Calculated properties

Formula & Case & Functional & Remark & Transition-state energy relative to that on the clean surface, both referenced to the gas phase [eV] \\
\hline
elementary step SiH(CH$_{3}$)$_{3}$* → Si(CH$_{3}$)$_{3}$* + H* on O-covered Mo(110) with 10.7 preadsorbed O atoms per nm² & lateral cell area: 1.12 nm² & rev-vdW-DF2 & this method missed its lab check on clean surfaces' barriers; the layer has a lower arrangement that the search missed; the barrier may be too high, as the path starts above the reactants' lowest state; the saddle has no imaginary mode on a rigid slab; the clean surface's value is doubtful; it binds differently on the clean surface & -0.02 \\